At the r²SCAN+rVV10 level, C11H23Cl2NSi2Ti (P-1) shows a nearest neighbours (H–C) of 1.08 Å, a nearest neighbours (N–Si) of 1.78 Å, a nearest neighbours (N–Ti) of 1.88 Å and a nearest neighbours (Ti–Cl) of 2.27 Å.
According to r²SCAN, tetragonal Al$_4$Ag$_4$Mg$_5$ (I4/m) has a nearest neighbours (Ag–Al) of 2.66 Å and a nearest neighbours (Mg–Ag) of 2.73 Å.
According to r²SCAN, BaLaRhO4 (I4mm) has a nearest neighbours (Rh–O) of 2.02 Å, a nearest neighbours (La–O) of 2.38 Å and a nearest neighbours (Ba–O) of 2.54 Å.
At the r²SCAN level, tetragonal RhMoTi$_2$ (P4/mmm) shows a nearest neighbours (Ti–Mo) of 2.69 Å and a nearest neighbours (Ti–Rh) of 2.71 Å.
At the r²SCAN+rVV10 level, triclinic C$_{16}$H$_{16}$N$_4$OS (P$\bar{1}$) shows a nearest neighbours (H–N) of 1.01 Å, a nearest neighbours (C–H) of 1.08 Å, a nearest neighbours (C–N) of 1.29 Å, a nearest neighbours (C–O) of 1.36 Å, a nearest neighbours (C–C) of 1.38 Å and a nearest neighbours (C–S) of 1.68 Å.
According to r²SCAN, tetragonal Sn$_3$Sc$_5$ (I4/mcm) has a nearest neighbours (Sc–Sc) of 2.92 Å, a nearest neighbours (Sn–Sn) of 2.92 Å and a nearest neighbours (Sc–Sn) of 2.96 Å.
At the r²SCAN level, Sc4NiPdCu2 (R-3m) shows a nearest neighbours (Sc–Ni) of 2.73 Å, a nearest neighbours (Sc–Cu) of 2.74 Å and a nearest neighbours (Sc–Pd) of 2.82 Å.
According to r²SCAN+rVV10, tetragonal GaAg$_5$Cl$_8$ (I$\bar{4}$) has a nearest neighbours (Ga–Cl) of 2.20 Å and a nearest neighbours (Ag–Cl) of 2.45 Å.
At the r²SCAN level, monoclinic Ga$_3$Pt$_8$La$_3$ (C2/m) shows a nearest neighbours (Pt–Ga) of 2.49 Å and a nearest neighbours (La–Pt) of 2.97 Å.
According to r²SCAN, tetragonal AlPdLaSi$_2$ (I$\bar{4}$m2) has a nearest neighbours (Si–Si) of 2.40 Å, a nearest neighbours (Al–Si) of 2.53 Å, a nearest neighbours (Pd–Si) of 2.53 Å and a nearest neighbours (La–Si) of 3.20 Å.
According to r²SCAN, trigonal Au$_2$AgPt$_3$ (P$\bar{3}$m1) has a nearest neighbours (Ag–Ag) of 2.81 Å, a nearest neighbours (Au–Au) of 2.81 Å and a nearest neighbours (Pt–Pt) of 2.81 Å.
According to r²SCAN+rVV10, orthorhombic AgTeSe$_2$ (Pmn2$_1$) has a nearest neighbours (Te–Se) of 2.47 Å and a nearest neighbours (Ag–Se) of 2.56 Å.
According to r²SCAN, MgScZrS4 (Imma) has a nearest neighbours (Mg–S) of 2.42 Å, a nearest neighbours (Sc–S) of 2.59 Å and a nearest neighbours (Zr–S) of 2.59 Å.
At the r²SCAN level, BaRhGa3 (Imma) shows a nearest neighbours (Rh–Ga) of 2.46 Å and a nearest neighbours (Ba–Ga) of 3.40 Å.
According to r²SCAN+U, triclinic KFe$_2$O$_6$ (P$\bar{1}$) has a nearest neighbours (O–O) of 1.22 Å, a nearest neighbours (Fe–O) of 1.76 Å and a nearest neighbours (K–O) of 2.66 Å.
At the r²SCAN level, orthorhombic Pd$_5$CrMg$_2$ (Pbam) shows a nearest neighbours (Cr–Pd) of 2.62 Å and a nearest neighbours (Mg–Pd) of 2.69 Å.